First-principles data

| crystal | symmetry | method | remark | ΔH_mix relative to SeO2 (Pmc21) and TeO2 (Pmc21) [meV per atom] |
|---|---|---|---|---|
| monoclinic Te3SeO8 | Pm | r²SCAN+D3(BJ) | doubtful: the cell and its end members may not have kept one structure | 1.537 |
| monoclinic TeSe3O8 | Pm | MACE-MPA-0+D3(BJ) (machine-learned potential) | doubtful: the cell and its end members may not have kept one structure | 1.300 |